Calculated properties

Task: estimate the r²SCAN result for Rh (fcc) sigma-9 (114)[1-10] symmetric tilt boundary containing Ta (solute concentration at the boundary of 1 atom/1.23 nm²) (remark: not checked against measurements; the host has moments that may be an artifact; the fracture surfaces are metastable).
Answer: free-surface segregation energy from a substitutional site in bulk Rh (negative if bound) (solute at its most stable site on either fracture surface) -0.60 eV

Task: estimate the r²SCAN result for Cu at the coherent Rh(111)/Ru(0001) interface (A = 0.75 nm² per solute, coincidence lattice of 1:1 surface meshes, azimuthal rotation 0°, Ru strained by -0.6% and -0.6%) (remark: not checked against measurements; an idealized interface, with no sites tried inside the Ru; the host has moments that may be an artifact; the conductor would break within itself first).
Answer: free-surface segregation energy from a substitutional site in bulk Rh (negative if bound) (solute on the Rh fracture surface) -0.36 eV